formula & system & theory & remark & homogeneous-switching coercive field from the path's steepest slope, forward [MV/cm] & intrinsic coercive field from max. dE/dP along the path, backward switching [MV/cm] \\
\hline
In,Ta-codoped polar orthorhombic HfO2 (Pca2₁) with 3.12% In and 3.12% Ta on the cation sites & fully relaxed, one Hf30InTaO64 SQS, uniform switching through the tetragonal P4_2/nmc structure & PBEsol & the same calculation in r2SCAN+rVV10 missed its lab check; real films switch at far lower fields & 17.3 & 18.5 \\
Ga-doped wurtzite Al0.75Sc0.25N with Ga on 8.33% of cation sites & ε = +2% (biaxial), (0001) film, Al32Sc12Ga4N48 SQS supercell, collective wurtzite-to-wurtzite inversion via the layered-hexagonal geometry & PBEsol & the same calculation in r2SCAN+rVV10 missed its lab check; real films switch at far lower fields & 16.4 & 15.9 \\
orthorhombic Pca2_1 Hf0.5Zr0.5O2 doped with Si on 6.25% of the cation sites, with uncompensated vacancies on 3.12% of the O sites & fully relaxed, one Hf15Zr15Si2O62 SQS, uniform switching through the tetragonal P4_2/nmc structure & r²SCAN & the same calculation in r2SCAN+rVV10 missed its lab check; the polar phase is strongly distorted; real films switch at far lower fields & 12.8 & 5.1 \\
wurtzite GaN co-doped with Ca (4.17% of cation sites) and Zr (4.17% of cation sites) & stress-free, one Ga44Ca2Zr2N48 SQS, homogeneous ferroelectric reversal along the path through the layered-hexagonal nonpolar reference & PBEsol & the same calculation in r2SCAN+rVV10 missed its lab check; real films switch at far lower fields & 34.2 & 33.1 \\
Y-doped wurtzite Al0.67Sc0.33N with Y on 8.33% of cation sites & ε = +1% (biaxial), (0001) film, Al28Sc16Y4N48 SQS supercell, collective wurtzite-to-wurtzite inversion via the layered-hexagonal geometry & r2SCAN+rVV10 & this method missed its lab check; real films switch at far lower fields & 17.7 & 17.9 \\
polar orthorhombic (Pca21) ZrO2 with Sc on 6.25% of the cation sites and Nb on 6.25% of the cation sites & stress-free, one quasi-random Zr28Sc2Nb2O64 cell, uniform polarization reversal through the tetragonal structure & PBEsol & the same calculation in r2SCAN+rVV10 missed its lab check; real films switch at far lower fields & 10.0 & 10.8 \\
Ga-doped wurtzite AlN with Ga on 66.7% of cation sites & stress-free, one Ga32Al16N48 SQS, homogeneous ferroelectric reversal along the path through the layered-hexagonal nonpolar reference & LDA & the same calculation in r2SCAN+rVV10 missed its lab check; real films switch at far lower fields & 41.9 & 41.8 \\
wurtzite AlN with Mg on 25% of the cation sites and Ta on 12.5% of the cation sites & (0001) film at +1% biaxial strain, one quasi-random Al30Mg12Ta6N48 cell, uniform polarization reversal through the layered hexagonal structure & r2SCAN+rVV10 & this method missed its lab check; real films switch at far lower fields & 16.7 & 15.3 \\